RPBE//rev-vdW-DF2 predicts that HCO on EtCp-precovered Ir(111) (1.9 EtCp/nm²) (1.61 nm² cell) (remark: the same calculation in rev-vdW-DF2 missed its lab check on clean surfaces) has a formation energy relative to CH4(g), H2O(g) and H2(g) of 1.97 eV.